Computed values

* zinc-blende GaSb in F-43m, vacancy of Sb next to interstitial H, charge 0, Cs symmetry: RPBE at r2SCAN's lattice length of the H–Ga bond at the defect center in a supercell of 64 lattice sites with single-k-point sampling 1.589 Å